GeSi2O6 in #21, -0.5% isotropic strain within the (001) plane / rigid-ion Morse (force field) / ΔE vs. the undeformed cell 0.304 meV per atom / average in-plane stress (σxx + σyy)/2 (tensile > 0) -0.658 GPa